DFT results

Task: estimate the RPBE on rescaled rev-vdW-DF2 geometries result for subsurface interstitial H under the Al/Ir-terminated IrAl(110) surface (the most weakly bound atom of an adsorbed layer of 9.8 H atoms/nm² (5 per cell), with the others left on the surface, most stable site 2.15 to 4.3 Å deep) (remark: the same calculation in rev-vdW-DF2 missed its lab check on pure metals).
Answer: energy relative to adsorbed H 1.73 eV

Q: What does r2SCAN meta-GGA give for an O atom (bonded to 4 In; 3.90 Å from the defect) at interstitial H (charge +1; as a hydroxyl; nearest metals Ga at 2.4 Å, In at 2.6 Å, In at 2.9 Å, In at 3.1 Å and In at 3.3 Å) in amorphous indium gallium zinc oxide with an atomic ratio of In:Ga:Zn = 10:1:1 (remark: such values missed their lab check; a learned potential made the glass; includes a lasting rearrangement of the glass)?
A: The C_Q(¹⁷O) is 1.98 MHz and the quadrupole asymmetry parameter η is 0.58.

Task: estimate the rev-vdW-DF2 with HSE06 band edges result for Kᵢ in 2H-WSe₂ (chemical potentials referenced to the elemental phases) (remark: a lower state may be missing; not converged with the cell's size; not checked against measurements).
Answer: defect formation enthalpy with the Fermi energy at midgap 1.29 eV and equilibrium charge state for a mid-gap Fermi level 1 e

Q: What does r²SCAN + SOC give for tetragonal MgPt₅P (P4/mmm) (structure optimized with r2SCAN)?
A: The Sharvin conductance per unit area through the (001) plane is 0.408 ×10¹⁵ S/m², the Sharvin conductance per unit area through the (100) plane is 0.457 ×10¹⁵ S/m², the Sharvin conductance per unit area through the (110) plane is 0.469 ×10¹⁵ S/m², the Sharvin conductance per unit area through the (101) plane is 0.454 ×10¹⁵ S/m² and the Sharvin conductance per unit area through the (111) plane is 0.466 ×10¹⁵ S/m².

Q: What does r²SCAN+rVV10 give for NH₂ on 2×1-reconstructed Si₀.₅Ge₀.₅(100) with both atoms of each dimer capped by one H (0.82 intact molecules per nm²) (remark: not checked against measurements; one random arrangement of the alloy; a bond of the surface opens)?
A: The adsorbate binding energy E_b (more negative = stronger binding) is -1.89 eV.

Task: estimate the harmonic transition-state theory on r²SCAN+rVV10//rev-vdW-DF2 result for HCl* → Cl* + H* on Cl-precovered Mo(110) (5.3 Cl atoms/nm²) (surface cell area 1.12 nm²) (remark: the same calculation in rev-vdW-DF2 missed its lab check on clean surfaces' barriers; an adsorbed state may be short-lived; the saddle is mainly another motion than the bond's breaking).
Answer: log10(k_1/s⁻¹), forward step, T = 200 °C 11.8, log10(k_1/s⁻¹), forward step, T = 300 °C 12.1 and log10(k_1/s⁻¹), forward step, T = 400 °C 12.4

Task: estimate the ωB97M-V//ωB97X-D3(BJ) result for gaseous NiCp (name: (cyclopentadienyl)nickel).
Answer: vertical ionization energy 6.87 eV and first adiabatic ionization energy 6.92 eV

Q: What does r²SCAN ΔSCF on r²SCAN+rVV10 geometries give for an N atom (in a molecule with no bond to the surface; bonded to H and 2 C) of intact adsorbed pyrrole on a-SiO₂ (4.1 OH/nm²) (at a coverage of 0.69/nm²) (remark: its lab check passed, but had no case like this; one small patch, and a learned potential made the glass; the surface is metastable, as it has a lower form)?
A: The N 1s binding energy (referenced to the vacuum level of the adsorbate-free surface, calibrated to one measured line) is 406.08 eV.